crystal  symmetry  case  method  remark  DOS near EF (about ±0.4 eV) [states/eV per atom]
Ba3ZrRu2O9  P63/mmc  P substituting for O (next to 2 Ru), 1 in 18  HSE06  doubtful: the cells may differ in a second way, such as a distortion that only some of them made, so their differences needn't come from the stated change  0.139
AgBi2O6Pt  R3, rhombohedral  neutral B interstitial (B(i)), periodic cell with 30 atoms  LDA  -  0.053